First-principles data

r2SCAN meta-GGA predicts that tetragonal CuGa₄AlTe₈ (P4̄2m, #111) (+3% uniaxial strain along [001]) has an onset energy of strong light absorption (abs. coeff. 10/μm) of 1.899 eV, a reflectance at 589 nm of 33.36 %, a real part of the complex refractive index at 589 nm of 3.582, an extinction coefficient at 589 nm of 0.710, a real part of the complex refractive index at 193 nm of 1.519 and an extinction coefficient at 193 nm of 2.231. DFT-LDA gives ZnIn5 (Cmmm) a calculated electronic band gap of 0.00 eV. HSE06 hybrid DFT predicts that monoclinic LiIn₂Te₃I (Cm, #8) has a ΔE_f of -0.69 eV/atom. GLLB-SC gives 2H-CuAlO2 (P63/mmc) a calculated electronic band gap of 3.36 eV.